Computed values

CH<sub>3</sub>OH(ads) → CH<sub>3</sub>(ads) + OH(ads) on TaSi<sub>2</sub>(10-12) with Si termination / harmonic transition-state theory on r²SCAN+rVV10//rev-vdW-DF2 (remark: the same calculation in rev-vdW-DF2 missed its lab check on barriers; a structure isn't fully relaxed; a lower path, on which other bonds change too, may exist) / base-10 logarithm of the forward reaction rate constant in s⁻¹ at 200 °C: 4.1 / base-10 logarithm of the forward reaction rate constant in s⁻¹ at 300 °C: 5.8 / base-10 logarithm of the forward reaction rate constant in s⁻¹ at 400 °C: 7.1 / common logarithm of the rate constant of the back reaction in s⁻¹ per site, at 300 °C and unit coverages: -11.2 / log10 of the reaction probability per incident gas molecule at 300 °C: -5.1
CH<sub>3</sub>C(C)CHC(C)CH<sub>2</sub>* → CH<sub>3</sub>C(C)CH* + CH<sub>2</sub>CC* on Ru(10-15) / harmonic transition-state theory on optB88-vdW//rev-vdW-DF2 (remark: the same calculation in rev-vdW-DF2 missed its lab check on barriers) / base-10 logarithm of the forward reaction rate constant in s⁻¹ at 200 °C: 1.6 / base-10 logarithm of the forward reaction rate constant in s⁻¹ at 300 °C: 3.8 / base-10 logarithm of the forward reaction rate constant in s⁻¹ at 400 °C: 5.3 / common logarithm of the rate constant of the back reaction in s⁻¹ per site, at 300 °C and unit coverages: 4.1
the reaction cyclo[C(CH3)CH2CH2CH2CH2]* → cyclo[C(CH3)CH2CH2CH2CH]* + H* on Ir(211) / harmonic transition-state theory on r²SCAN+rVV10//rev-vdW-DF2 (remark: the same calculation in rev-vdW-DF2 missed its lab check on barriers) / base-10 logarithm of the forward reaction rate constant in s⁻¹ at 200 °C: 13.0 / base-10 logarithm of the forward reaction rate constant in s⁻¹ at 300 °C: 13.1 / base-10 logarithm of the forward reaction rate constant in s⁻¹ at 400 °C: 13.1 / common logarithm of the rate constant of the back reaction in s⁻¹ per site, at 300 °C and unit coverages: 2.5
CH<sub>2</sub>NH<sub>2</sub>* → CH<sub>2</sub>* + NH<sub>2</sub>* on W(110) / harmonic transition-state theory on optB88-vdW//rev-vdW-DF2 (remark: the same calculation in rev-vdW-DF2 missed its lab check on barriers) / base-10 logarithm of the forward reaction rate constant in s⁻¹ at 200 °C: 6.2 / base-10 logarithm of the forward reaction rate constant in s⁻¹ at 300 °C: 7.5 / base-10 logarithm of the forward reaction rate constant in s⁻¹ at 400 °C: 8.4 / common logarithm of the rate constant of the back reaction in s⁻¹ per site, at 300 °C and unit coverages: -3.0
CH<sub>3</sub>CHCH<sub>3</sub>* → CH<sub>3</sub>CCH<sub>3</sub>* + H* on the Si/Ti-terminated C54-TiSi<sub>2</sub>(131) surface (lattice parameters a < b < c) / harmonic transition-state theory on optB88-vdW//rev-vdW-DF2 (remark: the same calculation in rev-vdW-DF2 missed its lab check on barriers) / base-10 logarithm of the forward reaction rate constant in s⁻¹ at 200 °C: 6.0 / base-10 logarithm of the forward reaction rate constant in s⁻¹ at 300 °C: 7.2 / base-10 logarithm of the forward reaction rate constant in s⁻¹ at 400 °C: 8.0 / common logarithm of the rate constant of the back reaction in s⁻¹ per site, at 300 °C and unit coverages: 8.6
SiHCH<sub>3</sub>* → CH<sub>3</sub>* + SiH* on Si-terminated IrSi(011) (lattice parameters b < a < c) / harmonic transition-state theory on optB88-vdW//rev-vdW-DF2 (remark: the same calculation in rev-vdW-DF2 missed its lab check on barriers) / base-10 logarithm of the forward reaction rate constant in s⁻¹ at 200 °C: 3.2 / base-10 logarithm of the forward reaction rate constant in s⁻¹ at 300 °C: 4.8 / base-10 logarithm of the forward reaction rate constant in s⁻¹ at 400 °C: 6.0 / common logarithm of the rate constant of the back reaction in s⁻¹ per site, at 300 °C and unit coverages: 5.2
the reaction Co(acac)* + O* → Co* + CH3C(O)2CHC(CH3)O* on Co(0001), acac: acetylacetonate / harmonic transition-state theory on RPBE//rev-vdW-DF2 (remark: only an estimate, as no saddle converged) / log10 of the forward rate constant in s⁻¹ at 200 °C, per site at unit coverages: -2.5 / log10 of the forward rate constant in s⁻¹ at 300 °C, per site at unit coverages: 0.1 / log10 of the forward rate constant in s⁻¹ at 400 °C, per site at unit coverages: 1.9 / common logarithm of the rate constant of the back reaction in s⁻¹ per site, at 300 °C and unit coverages: 8.6
dissociation of adsorbed CH<sub>3</sub>N(CH<sub>3</sub>)CH<sub>2</sub>C(CH<sub>3</sub>)(O)O into adsorbed CH<sub>3</sub>N(CH<sub>3</sub>)CH<sub>2</sub>C(CH<sub>3</sub>)O and O on Cu(111) / harmonic transition-state theory on r²SCAN+rVV10//rev-vdW-DF2 (remark: the same calculation in rev-vdW-DF2 missed its lab check on barriers) / base-10 logarithm of the forward reaction rate constant in s⁻¹ at 200 °C: 9.5 / base-10 logarithm of the forward reaction rate constant in s⁻¹ at 300 °C: 10.2 / base-10 logarithm of the forward reaction rate constant in s⁻¹ at 400 °C: 10.6
reaction AlH(hfac)* → Al(hfac)* + H* on Rh(111), hfac: hexafluoroacetylacetonate / harmonic transition-state theory on RPBE//rev-vdW-DF2 / base-10 logarithm of the forward reaction rate constant in s⁻¹ at 200 °C: 12.5 / base-10 logarithm of the forward reaction rate constant in s⁻¹ at 300 °C: 12.7 / base-10 logarithm of the forward reaction rate constant in s⁻¹ at 400 °C: 12.8 / common logarithm of the rate constant of the back reaction in s⁻¹ per site, at 300 °C and unit coverages: 13.1
the reaction CH3CHC* → CH2CHC* + H* on Si-terminated ZrSi2(021) (axes c < a < b) / harmonic transition-state theory on RPBE//rev-vdW-DF2 / base-10 logarithm of the forward reaction rate constant in s⁻¹ at 200 °C: 0.4 / base-10 logarithm of the forward reaction rate constant in s⁻¹ at 300 °C: 2.5 / base-10 logarithm of the forward reaction rate constant in s⁻¹ at 400 °C: 4.0 / common logarithm of the rate constant of the back reaction in s⁻¹ per site, at 300 °C and unit coverages: 1.0
the reaction MoO2(NH2)Cl2* → MoO2(NH2)Cl* + Cl* on Mo/N-terminated β-Mo2N(001) / harmonic transition-state theory on r²SCAN+rVV10//rev-vdW-DF2 (remark: the same calculation in rev-vdW-DF2 missed its lab check on barriers) / base-10 logarithm of the forward reaction rate constant in s⁻¹ at 200 °C: 12.0 / base-10 logarithm of the forward reaction rate constant in s⁻¹ at 300 °C: 12.2 / base-10 logarithm of the forward reaction rate constant in s⁻¹ at 400 °C: 12.3 / common logarithm of the rate constant of the back reaction in s⁻¹ per site, at 300 °C and unit coverages: 1.8
the reaction Mo(N(CH3)2)4* + H* → Mo(N(CH3)2)3* + HN(CH3)2* on Mo(110) precovered with 11.4 H per nm², 1.75 nm² cell / harmonic transition-state theory on optB88-vdW//rev-vdW-DF2 (remark: the same calculation in rev-vdW-DF2 missed its lab check on clean surfaces' barriers; may be too fast, as any rise to the separated fragments isn't counted) / log10 of the forward rate constant in s⁻¹ at 200 °C, per site at unit coverages: -2.3 / log10 of the forward rate constant in s⁻¹ at 300 °C, per site at unit coverages: 0.3 / log10 of the forward rate constant in s⁻¹ at 400 °C, per site at unit coverages: 2.2
the reaction Ti(CH3CH(CH3)O)4* + H* → Ti(CH3CH(CH3)O)3* + CH3CH(CH3)OH* on N/Ti-terminated TiN(100) / harmonic transition-state theory on rev-vdW-DF2 (remark: this method missed its lab check on barriers; the saddle is only one stage's, and another may be higher; DFT didn't follow the whole path) / log10 of the forward rate constant in s⁻¹ at 200 °C, per site at unit coverages: -4.9 / log10 of the forward rate constant in s⁻¹ at 300 °C, per site at unit coverages: -1.5 / log10 of the forward rate constant in s⁻¹ at 400 °C, per site at unit coverages: 0.8 / common logarithm of the rate constant of the back reaction in s⁻¹ per site, at 300 °C and unit coverages: 9.7
Ir(CH<sub>3</sub>C(CH<sub>2</sub>)CH<sub>3</sub>)F<sub>5</sub>(ad) → IrF<sub>5</sub>(ad) + CH<sub>3</sub>C(CH<sub>2</sub>)CH<sub>3</sub>(ad) on IrAl(110) (Al/Ir termination) / harmonic transition-state theory on RPBE//rev-vdW-DF2 (remark: the path may rise further; only an estimate, as no saddle converged) / base-10 logarithm of the forward reaction rate constant in s⁻¹ at 200 °C: 9.8 / base-10 logarithm of the forward reaction rate constant in s⁻¹ at 300 °C: 10.3 / base-10 logarithm of the forward reaction rate constant in s⁻¹ at 400 °C: 10.6 / common logarithm of the rate constant of the back reaction in s⁻¹ per site, at 300 °C and unit coverages: 6.4
reaction AlH3(N(CH3)3)* → AlH2(N(CH3)3)* + H* on Al/Ni-terminated NiAl(110) precovered with 2.4 acac per nm², 1.64 nm² cell, acac: acetylacetonate / harmonic transition-state theory on optB88-vdW//rev-vdW-DF2 (remark: the same calculation in rev-vdW-DF2 missed its lab check on clean surfaces' barriers; may be too fast, as any rise to the separated fragments isn't counted) / base-10 logarithm of the forward reaction rate constant in s⁻¹ at 200 °C: 10.8 / base-10 logarithm of the forward reaction rate constant in s⁻¹ at 300 °C: 11.3 / base-10 logarithm of the forward reaction rate constant in s⁻¹ at 400 °C: 11.6 / log10 of the reactive sticking coefficient at 300 °C, neglecting site blocking by the layer: 0.0
NbF<sub>2</sub>* → NbF* + F* on the Si-terminated NbSi<sub>2</sub>(10-12) surface / harmonic transition-state theory on RPBE//rev-vdW-DF2 (remark: the surface itself rearranges; the saddle has no imaginary mode on a rigid slab) / base-10 logarithm of the forward reaction rate constant in s⁻¹ at 200 °C: 8.6 / base-10 logarithm of the forward reaction rate constant in s⁻¹ at 300 °C: 9.3 / base-10 logarithm of the forward reaction rate constant in s⁻¹ at 400 °C: 9.8
reaction Cu(acac)2* → Cu(acac)* + acac* on Al-terminated θ-CuAl2(001) precovered with 5.5 C2H5 per nm², 1.83 nm² cell, acac: acetylacetonate / harmonic transition-state theory on optB88-vdW//rev-vdW-DF2 (remark: the same calculation in rev-vdW-DF2 missed its lab check on clean surfaces' barriers; the surface itself rearranges; it may split as it lands; the layer rearranges into a higher form than its reference, and a lower one may exist; getting through the layer probably has a higher barrier; may be too fast, as any rise to the separated fragments isn't counted) / base-10 logarithm of the forward reaction rate constant in s⁻¹ at 200 °C: 10.0 / base-10 logarithm of the forward reaction rate constant in s⁻¹ at 300 °C: 9.9 / base-10 logarithm of the forward reaction rate constant in s⁻¹ at 400 °C: 9.8
reaction SiH<sub>4</sub>* + Cl* → SiH<sub>3</sub>* + HCl* on the Co/Si-terminated CoSi(100) surface / harmonic transition-state theory on rev-vdW-DF2 (remark: this method missed its lab check on barriers) / log10 of the forward rate constant in s⁻¹ at 200 °C, per site at unit coverages: 6.0 / log10 of the forward rate constant in s⁻¹ at 300 °C, per site at unit coverages: 7.2 / log10 of the forward rate constant in s⁻¹ at 400 °C, per site at unit coverages: 8.0 / common logarithm of the rate constant of the back reaction in s⁻¹ per site, at 300 °C and unit coverages: 11.5
the reaction SiH4* → SiH3* + H* on Si-terminated tetragonal MoSi2(112) precovered with 14.5 F per nm², 1.24 nm² cell / harmonic transition-state theory on r²SCAN+rVV10//rev-vdW-DF2 (remark: the same calculation in rev-vdW-DF2 missed its lab check on clean surfaces' barriers; the surface itself rearranges; the layer has a lower arrangement that the search missed; the barrier may be too high, as the path starts above the reactants' lowest state; the saddle has no imaginary mode on a rigid slab; the layer rearranges into a higher form than its reference, and a lower one may exist; may include a further rebuilding of the surface) / base-10 logarithm of the forward reaction rate constant in s⁻¹ at 200 °C: -1.4 / base-10 logarithm of the forward reaction rate constant in s⁻¹ at 300 °C: 0.7 / base-10 logarithm of the forward reaction rate constant in s⁻¹ at 400 °C: 2.2
reaction Ta(N(CH3)2)3(NH3)* → Ta(N(CH3)2)3(NH2)* + H* on N-terminated ε-TaN(10-11) / harmonic transition-state theory on RPBE//rev-vdW-DF2 / base-10 logarithm of the forward reaction rate constant in s⁻¹ at 200 °C: 9.5 / base-10 logarithm of the forward reaction rate constant in s⁻¹ at 300 °C: 10.1 / base-10 logarithm of the forward reaction rate constant in s⁻¹ at 400 °C: 10.6 / common logarithm of the rate constant of the back reaction in s⁻¹ per site, at 300 °C and unit coverages: -3.7
CH<sub>2</sub>OH* → HCHO* + H* on the Si-terminated Mo<sub>3</sub>Si(110) surface / harmonic transition-state theory on RPBE//rev-vdW-DF2 / base-10 logarithm of the forward reaction rate constant in s⁻¹ at 200 °C: 5.8 / base-10 logarithm of the forward reaction rate constant in s⁻¹ at 300 °C: 7.0 / base-10 logarithm of the forward reaction rate constant in s⁻¹ at 400 °C: 7.9 / common logarithm of the rate constant of the back reaction in s⁻¹ per site, at 300 °C and unit coverages: 7.8
Al(CH<sub>3</sub>)(ads) → Al(ads) + CH<sub>3</sub>(ads) on CoAl(110) with mixed Al/Co termination / harmonic transition-state theory on rev-vdW-DF2 (remark: this method missed its lab check on barriers) / base-10 logarithm of the forward reaction rate constant in s⁻¹ at 200 °C: -1.5 / base-10 logarithm of the forward reaction rate constant in s⁻¹ at 300 °C: 0.8 / base-10 logarithm of the forward reaction rate constant in s⁻¹ at 400 °C: 2.4 / common logarithm of the rate constant of the back reaction in s⁻¹ per site, at 300 °C and unit coverages: 6.6
CH<sub>3</sub>NCH<sub>2</sub>(ads) → CH<sub>3</sub>NCH(ads) + H(ads) on RhAl(110) with mixed Al/Rh termination / harmonic transition-state theory on rev-vdW-DF2 (remark: this method missed its lab check on barriers) / base-10 logarithm of the forward reaction rate constant in s⁻¹ at 200 °C: 11.8 / base-10 logarithm of the forward reaction rate constant in s⁻¹ at 300 °C: 12.0 / base-10 logarithm of the forward reaction rate constant in s⁻¹ at 400 °C: 12.2 / common logarithm of the rate constant of the back reaction in s⁻¹ per site, at 300 °C and unit coverages: 7.4 / log10 of the reaction probability per incident gas molecule at 300 °C: 0.0
Ta(CH<sub>3</sub>CH(CH<sub>2</sub>)CH<sub>3</sub>)F<sub>4</sub>* → Ta(CH<sub>3</sub>C(CH<sub>2</sub>)CH<sub>3</sub>)F<sub>4</sub>* + H* on the Al-terminated Al<sub>3</sub>Ta(110) surface / harmonic transition-state theory on optB88-vdW//rev-vdW-DF2 (remark: the same calculation in rev-vdW-DF2 missed its lab check on barriers; the barrier may be too low, as DFT didn't follow the whole path) / base-10 logarithm of the forward reaction rate constant in s⁻¹ at 200 °C: 8.3 / base-10 logarithm of the forward reaction rate constant in s⁻¹ at 300 °C: 9.1 / base-10 logarithm of the forward reaction rate constant in s⁻¹ at 400 °C: 9.7 / common logarithm of the rate constant of the back reaction in s⁻¹ per site, at 300 °C and unit coverages: 12.2